Computed values

amorphous In-Zn mixed oxide with a molar In-to-Zn ratio of 2:1, O atom (bonded to 3 In and 1 Zn; to 2 In and 1 Zn without the defect; 2.82 Å from the defect) at interstitial H (charge +1; as a hydroxyl; nearest metals In at 2.5 Å, In at 2.6 Å, Zn at 2.7 Å, In at 2.8 Å and Zn at 2.9 Å) by r2SCAN (remark: not checked against measurements; a learned potential made the glass; without the cell's charged background, about 0.2 eV higher per unit of positive charge; with the core hole its sign may differ) → O 1s XPS binding energy shift (initial-state approximation) referenced to the mean of all O sites in the defect-free film 0.01 eV, initial-state contribution to the O 1s binding energy shift, referenced to the same atom with no defect present 0.07 eV
reactant complex of the gas-phase protolysis MoCp2Cl2 + N2H4 → Mo(NH2NH)Cp2Cl + HCl, singlet by PBE0-D3(BJ)//ωB97X-D3(BJ) (remark: not checked against measurements) → ΔH(298 K) relative to separated reactants -36.5 kJ mol⁻¹
monoclinic hafnium(IV) oxide, nitrogen-vacancy pair (NO–VO), on the O site with 4 Hf neighbours at a mean 2.20 Å and the O site with 4 Hf neighbours at a mean 2.20 Å, net spin 0 μB at charge -1 and 1 μB at charge -2, in a metastable form at charge -2 by HSE06 (remark: the pair isn't bound at some charges; the host also self-traps holes; such values missed their lab check) → luminescence band width at 0 K for capture of a hole by the defect with charge -2 0.47 eV
interstitial H in amorphous SnO2, Fermi level at the conduction band minimum, against ½H2 by HISS (remark: a learned potential made the glass; not checked against measurements) → standard deviation of the formation energy over sites, charge state +1 0.33 eV, standard deviation of the formation energy over sites in charge state -1 (only hydride configurations counted for charge -1) 0.62 eV
orthorhombic rhodium monosilicide [Pnma], unsupported nanowire of diameter 0.79 nm with its axis along [100], made, 20 atoms per repeat, as Rh10Si10 by r2SCAN (remark: partly reconstructed from the ideal cut; another spin state competes) → smeared DOS at EF (Fermi level inside the gap) 0.0875 states/(eV atom)
hydroxylated (0001) slab of wurtzite ZnO (bridging OH: 5.6 nm⁻²), Ga atom (in C2H7GaNO; bonded to O and N, and to 2 O of the surface) of the adsorbed product of the step O-Ga(NMe2)2* + H2O → O-Ga(NMe2)(OH)* + HNMe2 (earlier: Ga(NMe2)3 monomer binds at O-H and loses NMe2 as HNMe2), coverage 0.92 per nm² by r2SCAN ΔSCF on r2SCAN+rVV10 geometries (remark: its lab check passed, but had no case like this; the slab has an unscreened polarization field; the slab's own field lowers the top's lines by roughly 0.2 eV against the substrate's; its calibration, in a metal, may not carry over; the product may have lower forms) → Ga 2p3/2 binding energy (referenced to the vacuum level of the adsorbate-free surface, calibrated to one measured line) 1119.87 eV
gaseous IrO2I, name: iododioxoiridium by binary-encounter-Bethe (BEB) theory on G0W0 levels//ωB97X-D3(BJ) (remark: not checked against measurements) → total cross section for ionization by electron impact at 70 eV 13.0 Å², total cross section for ionization by electron impact at 100 eV 12.7 Å², total cross section for ionization by electron impact at 200 eV 10.3 Å², total cross section for ionization by electron impact at 500 eV 6.17 Å², total cross section for ionization by electron impact at 1000 eV 3.77 Å²
anatase TiO2:Gd,Ta (1 Gd and 1 Ta at Ti sites, 16-formula-unit cell), lowest arrangement found, stress-free, space group P1, the ideal anatase cell's axes a ≤ b, single domain at 0 K and fixed strain by r2SCAN+rVV10 with PBEsol's Born charges and ε∞ (remark: this method missed its lab check; the cell is polar, so this may be a frozen ferroelectric's response) → mean zero-frequency dielectric permittivity ε(0) 45.7, static dielectric tensor component εaa 51.5, b-axis static k value 56.1, static dielectric tensor component εcc 29.5
iodine transfer to the surface (SiH2I2* → SiH2I* + I*) on Si-terminated TaSi2(10-12) with an initial Si adatom density of 11.8 nm⁻², 1.53 nm² cell by RPBE//rev-vdW-DF2 (remark: not checked against measurements) → ΔE of reaction with adsorbates at infinite separation -1.33 eV
3C-gallium monophosphide, phosphorus self-interstitial (P_{i}), charge -1, C2 symmetry, local vibrational mode: the 4th highest of 4 found about its light atoms, in a phonon gap by r2SCAN → kinetic energy distribution (KED) fraction for the P atom in the defect 0.21, proportion of the vibrational mode's kinetic energy localised on one phosphorus atom 2.12 Å from the defect's phosphorus 0.18, mode KE fraction on one Ga (2.24 Å from defect P) 0.11, fraction of the mode's kinetic energy on a nearby Ga atom (larger contribution of 2 such atoms) 0.10, mode KE fraction on one Ga (2.29 Å from defect P) 0.10, modal KE fraction (nearby Ga, lower value of 2) 0.08
amorphous In-Ga-Zn oxide (In:Ga:Zn = 3:2:1), In atom (bonded to 6 O; 3.70 Å from the defect) at an O vacancy (charge +2; the missing O was bonded to 2 In, 1 Ga and 1 Zn; nearest metals Ga at 2.0 Å, In at 2.1 Å, Zn at 2.2 Å, In at 2.2 Å and In at 3.4 Å) by r2SCAN (remark: not checked against measurements; a learned potential made the glass; without the cell's charged background, about 0.2 eV higher per unit of positive charge; with the core hole its sign may differ) → In 1s XPS binding energy shift (initial-state approximation) referenced to the mean of all In sites in the defect-free film -0.46 eV, initial-state contribution to the In 1s binding energy shift, referenced to the same atom with no defect present -0.13 eV
Si(111)–OH (one Si–OH bond on each surface Si), Br atom (no bond to the surface; accepting 3 H bonds from O) of reacted HBr (split into Br (with no bond to the surface) and H (on O)), coverage 0.87 per nm² by HSE06 ΔSCF on r2SCAN+rVV10 geometries (remark: its lab check passed, but had no case like this; an idealized termination; other products may be lower) → Br 3d5/2 binding energy (referenced to the vacuum level of the adsorbate-free surface, calibrated to one measured line) 72.85 eV